Computed values

[DFT (r2SCAN)] NbV2Si [P42/mmc], (001) surface: surface energy σ = 2.23 J m⁻²
[r2SCAN+rVV10] Ba2FInSb2 [P212121]: shear modulus = 19 GPa, Young's modulus = 49 GPa
[DFT (r2SCAN)] MgV10Cu7 [Amm2]: crystallographic density Dx = 7.06 g/cc, ΔE vs. competing phases = 37 meV/atom, atomisation energy per atom = 4.19 eV atom⁻¹, density of states at the Fermi level = 0.88 per eV per atom
[band alignment in G0W0 (on r2SCAN's bands)] (0 0 1)-oriented ordered Rb0.5KNa0.5Mg3SnO6 surface [Cmcm]: ionisation energy of the most stable surface (G₀W₀) = 2.90 eV, depth of the G0W0 quasiparticle conduction band edge below the vacuum level = -3.33 eV
[the study of doping limits (r2SCAN, against HSE06's band edges)] BPSi2 [I-42d]: CBM energy minus n-type Fermi-level pinning energy = -0.87 eV, lowest Fermi level attainable by p-type doping, referenced to the VBM = 0.12 eV
[DFT-PBEsol] Ni10In6PbGe10 [Amm2], (010) surface, another cut, no spin: surface energy σ = 0.41 J m⁻²
[DFT (r2SCAN)] Co3Ga7 [Im-3m]: maximum atomic magnetic moment μ_max = 1.12 μB, magnetisation μ0M = 0.00 T, absolute DOS spin polarization at EF = 0.00 %, energy advantage of parallel spin alignment over the best alternative arrangement = -17 meV per magnetic atom
[DFT (r2SCAN)] HfN12W7 [P-31m], interstitial H atom (H_i): single-atom hydrogen binding energy in the host = 0.94 eV, relaxation volume of one H interstitial = -0.1 Å³, ΔM_tot of the cell on adding one H atom = 0.00 μB